Calculated properties

r2SCAN gives Ta3NbRh4In2 (Amm2) a cell parameter a of 4.454 Å, a unit-cell parameter b of 4.455 Å, a c-axis length of 17.04 Å, a mass density of 12.54 g cm⁻³, an avg. NN distance rNN of 2.710 Å and a distance from niobium to the closest atom in its first coordination shell of 2.675 Å.

r2SCAN+D3(BJ) predicts that Hg3As2I2 (#12) (pressure: 3 GPa) has a cell parameter a of 12.25 Å, a unit-cell parameter b of 3.859 Å, a c-axis length of 8.508 Å, a mass density of 8.437 g cm⁻³, an avg. NN distance rNN of 2.635 Å and a distance from mercury to the closest atom in its first coordination shell of 2.507 Å.